Cl2(ads) on clean Cu(111), coverage 1.14 per nm², reacted: split into 2 × Cl (on Cu), 1 Cl-Cl bond opened | vdW-DF2 (remark: the same calculation in r2SCAN+rVV10 missed its lab check) | adsorption energy of the reacted state relative to the gas-phase molecule (negative if exothermic): -3.54 eV
AlMe2Cl adsorbed on bare wurtzite ZnO(10-10), coverage 0.75 per nm², reacted: split into AlCH3Cl (on O and Zn) and CH3 (on Zn), 1 Al-C bond opened | ωB97M-V//r2SCAN+rVV10 (remark: not checked against measurements; counts from the monomer, though the vapour can be largely dimers; other products may be lower) | adsorption energy of the reacted state relative to the gas-phase molecule (negative if exothermic): -3.30 eV
SiH2I2 adsorbed on amorphous InGaZnO4 with 6.9 OH per nm², coverage 0.86 per nm², reacted: split into SiH2 (on O), I (on Zn) and I (on In), 2 I-Si bonds opened | r2SCAN+rVV10 (remark: not checked against measurements; one small patch, and a learned potential made the glass; the surface is metastable, as it has a lower form; other products may be lower) | adsorption energy of the reacted state relative to the gas-phase molecule (negative if exothermic): -3.65 eV
NF3 on the bare (101) surface of anatase TiO2, coverage 0.86 per nm², reacted: split into NO (with O from the surface, unbound) and 3 × F (on Ti), 3 F-N bonds opened | RPBE-D3//r2SCAN+rVV10 (remark: not checked against measurements; other products may be lower) | adsorption energy of the reacted state relative to the gas-phase molecule (negative if exothermic): -4.16 eV
AlH3(NMe3) adsorbed on bare Mo(110), coverage 0.89 per nm², reacted: split into AlC3H11N (on Mo) and H (on Mo), 1 Al-H bond opened | r2SCAN+rVV10 (remark: this method missed its lab check; other products may be lower) | adsorption energy of the reacted state relative to the gas-phase molecule (negative if exothermic): -4.14 eV
SnCl4 on the bare NiAl(110) surface, coverage 1.08 per nm², reacted: split into SnCl3 (on Al and Ni) and Cl (on Al and Ni), 1 Sn-Cl bond opened | rev-vdW-DF2 (remark: the same calculation in r2SCAN+rVV10 missed its lab check; other products may be lower) | adsorption energy of the reacted state relative to the gas-phase molecule (negative if exothermic): -3.46 eV
Si(OEt)4 adsorbed on dried amorphous SiO2, with strained, exposed Si and 1.4 free OH per nm², coverage 0.69 per nm², reacted: split into SiC6H15O3 (on O) and C2H5O (on Si), 1 Si-O bond opened | RPBE-D3//r2SCAN+rVV10 (remark: the same calculation in r2SCAN+rVV10 missed its lab check; one small patch, and a learned potential made the glass; the surface is metastable, as it has a lower form; other products may be lower) | adsorption energy of the reacted state relative to the gas-phase molecule (negative if exothermic): -2.07 eV
Si2H6 adsorbed on Ir(111), with a quarter layer of O in fcc hollows (2×2), coverage 0.98 per nm², reacted: split into SiOH (with O from the surface, on Ir), 4 × H (on Ir) and SiH (on Ir and O), 4 Si-H and 1 Si-Si bonds opened | RPBE (remark: not checked against measurements) | adsorption energy of the reacted state relative to the gas-phase molecule (negative if exothermic): -5.30 eV
HfI4 adsorbed on Si(100)-(2×1), with one Cl on each dimer atom, coverage 0.85 per nm², reacted: split into HfClI3 (with Cl from the surface, unbound) and I (on Si), 1 Hf-I bond opened | rev-vdW-DF2//r2SCAN+rVV10 (remark: not checked against measurements; other products may be lower) | adsorption energy of the reacted state relative to the gas-phase molecule (negative if exothermic): -0.57 eV
GaEt3 adsorbed on bare Co(0001), coverage 1.19 per nm², reacted: split into GaC4H10 (on Co) and C2H5 (on Co), 1 Ga-C bond opened | vdW-DF2 (remark: the same calculation in r2SCAN+rVV10 missed its lab check; other products may be lower) | adsorption energy of the reacted state relative to the gas-phase molecule (negative if exothermic): -0.97 eV
atomic O adsorbed on aminated monoclinic HfO2(001), with 3.8 bridging NH2 and 3.8 bridging OH per nm², coverage 0.95 per nm², reacted: NOH2 (with NH2 from the surface, on Hf) | r2SCAN+rVV10 (remark: not checked against measurements; the surface is metastable, as it has a lower form; other products may be lower) | adsorption energy of the reacted state relative to the gas-phase molecule (negative if exothermic): -3.43 eV
AlMe3 adsorbed on Si0.5Ge0.5(100)-(2×1), with one Cl on each dimer atom, coverage 0.82 per nm², reacted: split into AlC2H6Cl (with Cl from the surface, on Cl) and CH3 (on Si), 1 Al-C bond opened | HSE06-D3//r2SCAN+rVV10 (remark: not checked against measurements; one random arrangement of the alloy; counts from the monomer, though the vapour can be largely dimers; other products may be lower) | adsorption energy of the reacted state relative to the gas-phase molecule (negative if exothermic): -1.67 eV
SF4(ads) on clean W(110), coverage 0.88 per nm², reacted: split into S (on W) and 4 × F (on W), 4 S-F bonds opened | vdW-DF2 (remark: the same calculation in r2SCAN+rVV10 missed its lab check; other products may be lower) | adsorption energy of the reacted state relative to the gas-phase molecule (negative if exothermic): -11.16 eV
O2 adsorbed on a-Si2N2O (1.7 NH2 nm⁻², 3.4 OH nm⁻², 3.4 NH nm⁻²), coverage 0.85 per nm², reacted: split into O (on N) and O (on Si), 1 O-O bond opened | HSE06-D3//r2SCAN+rVV10 (remark: not checked against measurements; one small patch, and a learned potential made the glass; the surface is metastable, as it has a lower form; other products may be lower) | adsorption energy of the reacted state relative to the gas-phase molecule (negative if exothermic): 0.05 eV
AlMe3 adsorbed on bare Ge(100), with buckled dimers (p(2×2)), coverage 0.78 per nm², reacted: split into AlC2H6 (on Ge) and CH3 (on Ge), 1 Al-C bond opened | rev-vdW-DF2//r2SCAN+rVV10 (remark: the same calculation in r2SCAN+rVV10 missed its lab check; counts from the monomer, though the vapour can be largely dimers; other products may be lower) | adsorption energy of the reacted state relative to the gas-phase molecule (negative if exothermic): -1.55 eV
H2S adsorbed on bare hexagonal La2O3(0001), coverage 0.83 per nm², reacted: split into SH (on La) and H (on O), 1 S-H bond opened | RPBE-D3//r2SCAN+rVV10 (remark: not checked against measurements; other products may be lower) | adsorption energy of the reacted state relative to the gas-phase molecule (negative if exothermic): -1.00 eV
AlCl3 adsorbed on bare GaN(10-10), coverage 1.01 per nm², reacted: split into AlCl2 (on Ga and N) and Cl (on Ga), 1 Al-Cl bond opened | RPBE-D3//r2SCAN+rVV10 (remark: not checked against measurements; counts from the monomer, though the vapour can be largely dimers; other products may be lower) | adsorption energy of the reacted state relative to the gas-phase molecule (negative if exothermic): -3.18 eV
Br2/NiSi(010) adsorption system, bare substrate, Pnma axes with b < a and b < c, coverage 0.89 per nm², reacted: split into 2 × Br (on Si), 1 Br-Br bond opened | r2SCAN+rVV10 (remark: not checked against measurements; the thin slab distorts; the surface is metastable, as it has a lower form) | adsorption energy of the reacted state relative to the gas-phase molecule (negative if exothermic): -4.47 eV
HCOOH on a distorted clean cubic TaN(100) surface, coverage 0.65 per nm², reacted: split into CHO2 (on Ta) and H (on N), 1 O-H bond opened | vdW-DF2 (remark: the same calculation in r2SCAN+rVV10 missed its lab check; the thin slab distorts; the surface is metastable, as it has a lower form; other products may be lower) | adsorption energy of the reacted state relative to the gas-phase molecule (negative if exothermic): -2.71 eV
XeF2 on hydroxylated monoclinic ZrO2(-111) with 4.5 bridging OH per nm², coverage 0.75 per nm², reacted: split into Xe (unbound) and 2 × F (on Zr), 2 Xe-F bonds opened | HSE06-D3//r2SCAN+rVV10 (remark: not checked against measurements; other products may be lower) | adsorption energy of the reacted state relative to the gas-phase molecule (negative if exothermic): -3.40 eV
ZrCp(NMe2)3 adsorbed on Ru(0001), with a full layer of H in fcc hollows, coverage 0.99 per nm², reacted: ZrC11H24N3 (with H from the surface, unbound) | r2SCAN+rVV10 (remark: not checked against measurements; other products may be lower) | adsorption energy of the reacted state relative to the gas-phase molecule (negative if exothermic): -1.54 eV
H2S on the bare ZrN(100) surface, coverage 0.73 per nm², reacted: split into SH (on Zr) and H (on Zr), 1 S-H bond opened | vdW-DF2 (remark: the same calculation in r2SCAN+rVV10 missed its lab check; other products may be lower) | adsorption energy of the reacted state relative to the gas-phase molecule (negative if exothermic): -2.18 eV
HfI4 on the bare Cu2O(111) surface, coverage 0.81 per nm², reacted: CuHfI4 (with Cu from the surface, on Cu and O) | RPBE-D3//r2SCAN+rVV10 (remark: not checked against measurements; the surface is metastable, as it has a lower form; other products may be lower) | adsorption energy of the reacted state relative to the gas-phase molecule (negative if exothermic): -5.20 eV
Ti(NMe2)4 adsorbed on β-Si3N4(0001) with 6.0 OH and 6.0 NH per nm², coverage 0.67 per nm², reacted: TiC8H25N4 (with H from the surface, on O) | HSE06-D3//r2SCAN+rVV10 (remark: not checked against measurements; the surface is metastable, as it has a lower form; other products may be lower) | adsorption energy of the reacted state relative to the gas-phase molecule (negative if exothermic): -1.57 eV
AlMe3 adsorbed on fluorinated α-Al2O3(0001), with 5.1 terminal F and 5.1 bridging F per nm², coverage 0.73 per nm², reacted: split into AlC2H6 (on F) and CH3 (on Al), 1 Al-C bond opened | rev-vdW-DF2//r2SCAN+rVV10 (remark: not checked against measurements; counts from the monomer, though the vapour can be largely dimers; other products may be lower) | adsorption energy of the reacted state relative to the gas-phase molecule (negative if exothermic): -2.17 eV
GeH4 adsorbed on bare TiN(111), ending in Ti, coverage 1.08 per nm², reacted: split into GeH (on Ti) and 3 × H (on Ti), 3 Ge-H bonds opened | r2SCAN+rVV10 (remark: this method missed its lab check; may include a change of the slab's magnetic state; the slab's magnetism is unchecked; the slab's magnetism is probably much exaggerated) | adsorption energy of the reacted state relative to the gas-phase molecule (negative if exothermic): -6.14 eV
HCOOH + clean bixbyite Y2O3(111) system, coverage 0.52 per nm², reacted: split into CHO2 (on Y) and H (on O), 1 O-H bond opened | RPBE-D3//r2SCAN+rVV10 (remark: other products may be lower) | adsorption energy of the reacted state relative to the gas-phase molecule (negative if exothermic): -2.89 eV
atomic F adsorbed on diamond(100)-(2×1), with one H on each dimer atom, coverage 0.99 per nm², reacted: HF (with H from the surface, unbound) | RPBE-D3//r2SCAN+rVV10 (remark: not checked against measurements) | adsorption energy of the reacted state relative to the gas-phase molecule (negative if exothermic): -1.90 eV | reactive adsorption energy (against half a free F2 molecule): -0.92 eV
HBr on the bare In0.5Ga0.5As(110) surface, coverage 0.69 per nm², reacted: split into Br (on In) and H (on As), 1 Br-H bond opened | RPBE-D3//r2SCAN+rVV10 (remark: the same calculation in r2SCAN+rVV10 missed its lab check; the alloy is an ordered stand-in; other products may be lower) | adsorption energy of the reacted state relative to the gas-phase molecule (negative if exothermic): -1.18 eV
AlMe2Cl on the clean (0001) surface of titanium, coverage 0.84 per nm², reacted: split into AlCH3 (on Ti), CH3 (on Ti) and Cl (on Ti), 1 Al-C and 1 Al-Cl bonds opened | r2SCAN+rVV10 (remark: this method missed its lab check; the slab's magnetism is unchecked; the slab's magnetism is probably much exaggerated; counts from the monomer, though the vapour can be largely dimers; other products may be lower) | adsorption energy of the reacted state relative to the gas-phase molecule (negative if exothermic): -4.25 eV